First-principles data

formula, space group, method, remark, result
calcium lead tungsten oxide (CaPb2WO6), C2/m, r2SCAN, -, atomic volume 14.2 Å3/atom
rubidium cesium niobium oxide (Rb2CsNbO4), I-42m, HSE06, without LO-TO splitting, ω_max(Γ) 827 cm⁻¹